chalcopyrite MgSiAs2, pressure: 2 GPa | PBEsol | lowest optical phonon at the zone centre (negative if imaginary): 65.48 cm⁻¹
Sc2Ni2Si (Immm) | SevenNet-l3i5 (machine-learned potential) | lowest optical phonon at the zone centre (negative if imaginary): 128.3 cm⁻¹
SrRuTeO6 (P312), uniaxially strained by -0.8% along [0001] | PBEsol | net magnetic moment: 0.22 μB/atom
AlCrO2Cl2 (Pmm2) | rVV10 | formation energy: -2.15 eV/atom